Simulation summary

Within rVV10, Ba2ScFeO6 [P4/mmm] (spins up-up-down) is found to have a net magnetic moment of 0.13 μB per atom.
Within DFT-r2SCAN, V2ZrHfO8 [P422] is found to have a net magnetic moment of 0.17 μB per atom.
α-O (at p = 4.5 GPa) was studied in DFT (LDA), where its net magnetic moment equals 1.00 μB per atom.
NpCo2Ge2 [I4/mmm] was studied in DFT-HSE06 (remark: doubtful: the cells may be in different spin or electronic states, so their differences needn't come from the stated change), where its net magnetic moment equals 0.70 μB per atom.